Within PBEsol, the band of the symmetric N-C stretch of CH3 bonded to N (3 modes per cell) at the reacting site after the step O-SiMe3* + Sn(NMe2)4 → O-Sn(NMe2)3* + SiMe3(NMe2) (earlier: SiMe3(NMe2) binds at O-H and loses NMe2 as HNMe2) on (101)-oriented alpha-cristobalite SiO2 with 4.9 Q3 Si-OH surface sites per nm² (1.6 nm² cell) (remark: the product may have lower forms) is found to have an average bond length for the stretching mode of 1.459 Å. Within r2SCAN-D4//ωB97X-D3(BJ), the gas-phase dissociation P(NH2)(OtBu)2 → P(NH2)(OtBu) + OtBu (remark: not checked against measurements) is found to have a bond dissociation energy D_0 of 3.60 eV. Cl at the Σ11 (113)[1-10] symmetric tilt grain boundary in bcc W (interstitial, 1.0 solute atoms per nm²) was studied in PBEsol + Landauer transport (remark: the same calculation in r2SCAN missed its lab check on pure metals' clean boundaries; may not be converged), where its added area-specific resistance vs. the undoped boundary equals 0.12 fΩ m², its areal resistance equals 1.36 fΩ m², its mean electron reflectivity equals 56.2 % and its G/A (Landauer) equals 0.4131 ×10¹⁵ S/m². Within r2SCAN+rVV10, a neutral Te atom on Si's site in clean Si(001)-(2×1) modelled with a four-dimer supercell (1.18 nm² cell) (remark: includes a rearrangement of the surface) is found to have an average Te–host bond length in the topmost atomic layer of 2.66 Å, a ⟨d(Te–host)⟩, layer 3, under a dimer row of 2.60 Å and a mean Te–host bond length at a layer-4 site under a dimer row of 2.80 Å. Within a mean-field microkinetic model on rev-vdW-DF2 (worse than guessing on published processes), thermal ALD of ZrSi2 on Si-terminated ZrSi2(021) (axes c < a < b) from Zr(CH3)2Cp2, then SiCl4, then H2 (doses: 10 Pa for 2 s then 100 Pa for 10 s then 100 Pa for 10 s, with 5 s purges) (remark: this model missed its lab check; the model has no sink for the precursor's carbon, so any that stays limits growth; some by-products' volatility is assumed; no growth of ZrSi2, with solid SiC favoured; that may be false, as this functional puts deposition too far uphill) is found to have a net number of Si atoms deposited per unit area per cycle at 300 °C of -0.0053 atoms/nm², a net number of Zr atoms deposited per unit area per cycle at 300 °C of 0.00 atoms/nm², a net number of Si atoms deposited per unit area per cycle at 400 °C of 0.0063 atoms/nm² and a net number of Zr atoms deposited per unit area per cycle at 400 °C of 0.00 atoms/nm². Nb diffusion along the coincidence interface of Ru(0001) with Ti-terminated TiN(111) (matched at 16:13 surface cells, rotated by 13.9°, TiN strained by 0.3% and 0.3%) was studied in PBEsol (remark: the same calculation in r2SCAN missed its lab check; an idealized interface), where its ΔE_seg (reference: most stable solute site in bulk Ru, negative = segregation favored) equals -0.19 eV. the gas-phase dissociative ionization e⁻ + Hf(NMe2)3(NSi2H6) → Hf(NMe2)2(NSi2H6)⁺ (rearranged) + NMe2 + 2 e⁻ was studied in ωB97M-V//ωB97X-D3(BJ) (remark: not checked against measurements), where its thermodynamic threshold energy at 0 K equals 9.19 eV. interstitial In near the a-HfO2/a-In3GaZn2O8 interface (0.5 Å into the amorphous HfO2 from interface 1, bonded to 5 O at charge +3, bonded to 5 O + 1 Zn at charge +1) was studied in HSE06 (remark: one site in one model; includes a wider rearrangement of the stack; the defect moves or rebonds away from this site; not converged with the cell's size; this method missed its lab check), where its effective electron correlation energy, U_eff, of the defect in charge state +2 equals -1.81 eV. Randomly placed Ag atoms on Al sites in cubic Al1 Ni1 (space group Pm-3m) (11.8 per 100 lattice sites, or 24% of the Al sites, atoms at rest, averaged over directions) was studied in LDA + Kubo-Greenwood on PBEsol geometries, where its residual electrical resistivity equals 16.1 μΩ-cm and its residual electrical resistivity normalized by defect concentration equals 1.4 μΩ cm per % of sites. Within HSE06 ΔSCF, an O atom (bonded to 3 Hf at 2.03 to 2.19 Å; 3.1 Å from the defect's centre; 3.4 Å into the amorphous HfO2 from the interface) at an O vacancy with added H (charge +3; 5.1 Å into the amorphous HfO2 from the interface) in a stack of HfO2 on InGaZn4O7 (both amorphous) (remark: atoms' shifts narrowly missed their lab check; one small model of the interface; includes a wider rearrangement of the stack; atoms move off their sites; the passivant doesn't stay bonded at the defect; the defect has rebonded away from its first site) is found to have an O 1s core-level shift (CLS) referenced to the same atom in the defect-free cell of 0.96 eV. An O atom (bonded to 2 O) of intact adsorbed O3 on bare (10-10) face of GaN (coverage 1.01 per nm²) was studied in PBEsol ΔSCF on r2SCAN+rVV10 geometries (remark: not checked against measurements; at best metastable, as a reacted form is lower; less sure, as electrons probably drifted into a level that the hole pulls down), where its O 1s core-level shift relative to O bonded to 2 O in gas-phase O3 equals -8.84 eV. Within r2SCAN, cubic SiC (3C, F-43m) with 3.12% of the carbon atoms replaced by vanadium (1.5×10²¹ cm⁻³) (periodic array of neutral dopants, at the undoped r2SCAN lattice, site symmetry 3m, no spin-orbit coupling) (remark: not checked against measurements; its carriers are neither clearly free nor bound; the valence band edge is ill-defined) is found to have a calculated mean energy of the second-lowest majority-spin V d level in the gap above the valence band edge of 1.36 eV, a calculated bottom of the second-lowest majority-spin V d level in the gap (above the valence band edge) of 1.00 eV, a calculated top of the second-lowest majority-spin V d level in the gap (above the valence band edge) of 1.54 eV, an occupancy of the next-to-lowest majority-spin V d level within the gap of 100 % and a share on V of the second-lowest majority-spin V d level in the gap of 62 %.